Computed values

We ran r²SCAN on r²SCAN+rVV10 geometries on an F atom (bonded to C; one of 2 alike) of intact adsorbed CHF3 on a-HfO$_{2}$ (6.7 OH/nm²) (coverage 0.84 per nm²) (remark: one small patch, and a learned potential made the glass) and found that its Bader charge on F in the ground state is -0.67 e, its final-state partial charge on F from Bader analysis, including the charge of the core hole is 0.08 e and its Bader electrons gained by the adsorbate upon core-hole creation (overestimates the charge transfer) is 0.08.

We ran r²SCAN on r²SCAN+rVV10 geometries on an F atom (bonded to Xe) of intact adsorbed XeF2 on Al$_{2}$O$_{3}$ (amorphous, 7.2 surface F per nm²) (coverage 0.90 per nm²) (remark: one small patch, and a learned potential made the glass; the surface is metastable, as it has a lower form; at best metastable, as a reacted form is lower; less sure, as electrons probably drifted into a level that the hole pulls down) and found that its final-state partial charge on F from Bader analysis, including the charge of the core hole is 0.06 e and its Bader electrons gained by the adsorbate upon core-hole creation (overestimates the charge transfer) is 0.48.

When an F atom (in F5Mo; bonded to Mo; one of 3 alike) of the adsorbed product of the step MoF6 → MoF5* + F* on bare Ir(111) (coverage 0.98 per nm²) is calculated with r²SCAN on r²SCAN+rVV10 geometries (remark: the product may have lower forms), the Bader charge on F in the ground state is -0.56 e, the final-state partial charge on F from Bader analysis, including the charge of the core hole is 0.03 e, the Bader electrons gained by the adsorbate upon core-hole creation (overestimates the charge transfer) is 0.77 and the difference between the highest and lowest initial-state F 1s shifts of like atoms is 0.11 eV.

When fluorine interstitial at a coherent twin boundary (CTB) lying on (10-12) in Ru (P6$_{3}$/mmc) is calculated with r2SCAN meta-GGA, the QTAIM charge of F at the energetically most favorable site in the fault is -0.72 e, the shortest interatomic distance from F at its lowest-energy position in the fault is 2.055 Å, the Bader charge on F in the bulk-like region far from the fault is -0.70 e, the nearest-neighbor distance of F far from the fault is 1.941 Å and the V$_{rel}$ (far from the fault) is 13.2 Å3.

We ran r²SCAN on r²SCAN+rVV10 geometries on an F atom (in C2H5F4W; bonded to W; accepting an H bond from O; one of 3 alike) of the adsorbed product of the step O-WF5* + BEt3 → O-WEtF4* + BEt2F (earlier: WF6 binds at O-H and loses F as HF) on α-cristobalite SiO$_{2}$ (101) with silanol number α$_{OH}$ = 4.9 nm⁻² (single silanols) (coverage 0.61 per nm²) (remark: the product may have lower forms) and found that its Bader charge on F in the ground state is -0.63 e, its final-state partial charge on F from Bader analysis, including the charge of the core hole is 0.03 e, its Bader electrons gained by the adsorbate upon core-hole creation (overestimates the charge transfer) is 0.15 and its difference between the highest and lowest initial-state F 1s shifts of like atoms is 0.45 eV.

When an F atom (bonded to Ti of the surface; one of 2 alike) of reacted octafluorocyclobutane (split into C4F6 (on Ti) and 2 × F (on Ti)) on clean TiN(100) slab (coverage 0.86 per nm²) is calculated with r²SCAN on r²SCAN+rVV10 geometries (remark: other products may be lower), the Bader charge on F in the ground state is -0.70 e, the final-state partial charge on F from Bader analysis, including the charge of the core hole is -0.01 e and the Bader electrons gained by the adsorbate upon core-hole creation (overestimates the charge transfer) is 0.36.